Within r2SCAN+rVV10, RbAg<sub>2</sub>Br<sub>2</sub>Cl in P2<sub>1</sub>/m, no. 11 is found to have a Rb-site V<sub>zz</sub> of 1.70 ×10²¹ V/m², an asymmetry parameter η of the Rb EFG tensor of 0.86, a magnitude of C<sub>Q</sub>(Rb) of 5.48 MHz, a highest zero-field quadrupole resonance frequency of the Rb nuclei of 3.06 MHz, an Ag-site V<sub>zz</sub> of 4.73 ×10²¹ V/m² and an asymmetry parameter η of the Ag EFG tensor of 0.61.